bare Ru(0001), surface Ru atom (bonded to 9 Ru, and to N of the adsorbate; level with the adsorbate-free surface's top heavy atom) beside intact adsorbed aniline, coverage 0.99 per nm² / PBEsol ΔSCF on r²SCAN+rVV10 geometries (remark: its lab check passed, but had no case like this) / Ru 3d5/2 core-level binding energy relative to E$_{F}$ (calibrated against one experimental peak): 279.87 eV / binding energy offset of the ruthenium 3d5/2 photoemission peak from the substrate's own peak: -0.12 eV